Calculated properties

Pd4BiAs (space group P21/m)
functional: r2SCAN meta-GGA
ρλ product along the least favorable axis: 18.9 ×10⁻¹⁶ Ω m²

tetragonal indium titanium molybdenum oxide (InTiMoO6) (space group P42nm)
functional: r2SCAN+U
linear pressure coefficient of Eg: -2.0 meV/GPa
calculated band-gap deformation potential dE_g/d ln V: 0.45 eV
calculated logarithmic volume derivative of the minimum direct bandgap: 0.58 eV
log-log slope of magnetic moment versus volume: 0.48
B: 219 GPa

orthorhombic Ba-Rh-In compound BaRh2In3 (space group Cmcm)
functional: r2SCAN meta-GGA
closest Rh–In contact distance: 2.66 angstrom
closest Ba–In contact distance: 3.42 angstrom

tetragonal Y-Mg-Pt-Ga compound Y2MgPt3Ga4 (space group P-4m2)
functional: r2SCAN meta-GGA
number of electrons in occupied 4p states per Ga atom: 2.4
centre of gravity of the occupied Ga 4p states with respect to the Fermi energy: -3.15 eV

Cs2Rb3InI6 (space group C2/m)
functional: r2SCAN+rVV10
number of electrons in occupied 5p states per Cs atom: 6.0
centre of gravity of the occupied Cs 5p states with respect to the top of the valence band: -7.63 eV
number of electrons in occupied 4p states per Rb atom: 6.0
centre of gravity of the occupied Rb 4p states with respect to the top of the valence band: -10.22 eV
number of electrons in occupied 5s states per In atom: 2.0
centre of gravity of the occupied In 5s states with respect to the top of the valence band: -2.45 eV

monoclinic C16H10HgN4S4 (space group C2)
functional: r2SCAN+rVV10
closest C–H contact distance: 1.08 angstrom
closest C–N contact distance: 1.32 angstrom
C–C nearest-neighbor distance: 1.39 angstrom
closest N–S contact distance: 1.65 angstrom
closest C–S contact distance: 1.73 angstrom
closest Hg–S contact distance: 2.37 angstrom

NiPt2Zn3 (space group P-3m1)
functional: r2SCAN meta-GGA
average net Bader charge per Ni atom: 0.02 e
average net Bader charge per Pt atom: -0.85 e
average net Bader charge per Zn atom: 0.56 e

tetragonal palladium gold antimonide (Pd9Au2Sb) (space group P4/mmm)
functional: r2SCAN meta-GGA
Vzz(Sb): -4.34 ×10²¹ V/m²
asymmetry parameter of the electric field gradient at Sb: 0.00
modulus of the antimony nuclear quadrupole coupling e²Qq/h: 57.0 MHz
position of the highest-frequency peak in the antimony NQR spectrum: 17.1 MHz

orthorhombic Nb-Rh-Zn compound NbRh3Zn2 (space group Cmmm)
functional: r2SCAN meta-GGA
reflectivity (450 nm): 54 %
reflectivity (550 nm): 51 %
reflectivity (633 nm): 48 %
reflectivity (650 nm): 48 %

Na2PSeS2 (space group C2/m)
functional: r2SCAN meta-GGA
number of electrons in occupied 3p states per P atom: 2.9
number of electrons in occupied 4p states per Se atom: 4.7
centre of gravity of the occupied Se 4p states with respect to the top of the valence band: -1.48 eV
number of electrons in occupied 3p states per S atom: 4.8
centre of gravity of the occupied S 3p states with respect to the top of the valence band: -2.03 eV

trigonal Ca3Ga3SbSi2O14 (space group P321)
functional: HSE06 hybrid DFT
calculated energy band gap: 5.51 eV

hexagonal Hf-Ti-Sn compound Hf3Ti2Sn3 (space group P63/mcm)
functional: r2SCAN meta-GGA
DOS(EF): 0.52 per eV per atom

monoclinic Ba2P7Cl (space group P21/m)
functional: r2SCAN+rVV10
me* (DOS): 1.0 m_e
effective density of states for electrons at T = 300 K: 2.6e+19 cm^-3
ΔE to next CB: 0.00 eV
valence-band hole effective mass: 0.61 m_e
hole DOS effective mass: 1.6 m_e
effective density of states in the valence band at 300 K: 5e+19 cm^-3

RbCdRhF6 (space group Imma)
functional: r2SCAN meta-GGA
Vzz(Rh): 7.05 ×10²¹ V/m²
asymmetry parameter of the electric field gradient at Rh: 0.07

orthorhombic Ba-Ir-In compound Ba3Ir3In (space group Cmcm)
functional: r2SCAN meta-GGA
volume-normalised absorption cross-section of a small spherical particle in water over 400–700 nm: 15 μm²/μm³
volume-normalised absorption cross-section of a small spherical particle in water over 700–1350 nm: 6.0 μm²/μm³

Cs2PdSe2 (space group Immm)
functional: r2SCAN+rVV10
energy separation ΔE to the next valence band: 0.39 eV